Calculated properties

At the PBEsol+SOC level, Gd replacing In (Gd$_{In}$) in chalcopyrite copper indium diselenide (I$\bar{4}$2d, #122) (1-in-8 replacement) shows a net spin magnetization integrated over the cell of 6.959 Bohr magnetons, a maximum spin magnetic moment on a single atom of 6.735 Bohr magnetons and a maximum absolute m$_{orb}$ over all atomic sites of 0.060 Bohr magnetons. At the LDA level, the neutral H interstitial (H$_{i}$) in monoclinic Ti$_2$HfGeO$_8$ (Pm, #6) (24-atom supercell) (remark: doubtful: the moment doesn't fit the electron count, so bands are partly filled on this k-mesh) shows a net spin magnetization integrated over the cell of 0.778 Bohr magnetons and a maximum spin magnetic moment on a single atom of 0.201 Bohr magnetons. At the r2SCAN level, Bi substituting for Mg in MgZn2Se2Te (Imm2) (1 in 5) shows a net spin magnetization integrated over the cell of 1 Bohr magnetons and a maximum spin magnetic moment on a single atom of 0.316 Bohr magnetons. At the PBEsol level, O substituting for Br in a sheet of RhTeBr (1 in 12) shows a net spin magnetization integrated over the cell of 1 Bohr magnetons and a maximum spin magnetic moment on a single atom of 0.375 Bohr magnetons. At the r2SCAN level, neutral interstitial S (S$_{i}$) in trigonal Mo$_3$ZrS$_5$Te$_3$ (P3m1, #156) (36-atom supercell) (remark: doubtful) shows a net spin magnetization integrated over the cell of 1.938 Bohr magnetons. At the r2SCAN level, Zn replacing Ga (Zn$_{Ga}$) in tetragonal WGaInO$_6$ (P$\bar{4}$2$_1$m, #113) (1-in-4 replacement) (remark: doubtful) shows a net spin magnetization integrated over the cell of 0.252 Bohr magnetons and a maximum spin magnetic moment on a single atom of 0.028 Bohr magnetons. At the r2SCAN level, a neutral H vacancy (site 2 of 2) in K4H2ClBr (P2/m) (32-atom cell) shows a net spin magnetization integrated over the cell of 1 Bohr magnetons and a maximum spin magnetic moment on a single atom of 0.024 Bohr magnetons. According to r2SCAN, neutral interstitial Rb (Rb$_{i}$) in monoclinic OsRb$_2$F$_2$Cl$_4$ (C2/m, #12) (36-atom supercell) has a net spin magnetization integrated over the cell of 7 Bohr magnetons and a maximum spin magnetic moment on a single atom of 1.059 Bohr magnetons. At the rVV10 level, a neutral Ge monovacancy (V$_{Ge}$) (site 2 of 2) in hexagonal Ge$_3$SiC$_4$ (P$\bar{6}$m2, #187) (32-atom supercell) (remark: doubtful) shows a net spin magnetization integrated over the cell of 0.500 Bohr magnetons and a maximum spin magnetic moment on a single atom of 0.391 Bohr magnetons. At the HSE06 level, a neutral Zn-on-Te antisite (Zn$_{Te}$) (site 2 of 4) in rhombohedral Zn$_5$HgTe$_6$ (R3, #146) (24-atom supercell) (remark: doubtful) shows a net spin magnetization integrated over the cell of 2 Bohr magnetons and a maximum spin magnetic moment on a single atom of 0.196 Bohr magnetons. At the HSE06 level, a neutral K monovacancy (V$_{K}$) in tetragonal K$_2$TeBr$_4$I$_2$ (I4/m, #87) (36-atom supercell) (remark: doubtful) shows a net spin magnetization integrated over the cell of 1 Bohr magnetons. According to PBEsol, Se replacing N (Se$_{N}$) in orthorhombic AgCNS (Pnnm, #58) (with 12.5% selenium) has a net spin magnetization integrated over the cell of 1 Bohr magnetons and a maximum spin magnetic moment on a single atom of 0.318 Bohr magnetons.